formula & case & functional & remark & energy relative to 0.5 perovskite SrTiO3 + 0.5 perovskite BaTiO3 [meV per formula unit] \\
\hline
a (110) superlattice of perovskite SrTiO3 and BaTiO3 & 2 and 2 cation planes in turn, stress-free & r²SCAN+rVV10 & not checked against measurements & 21.6 \\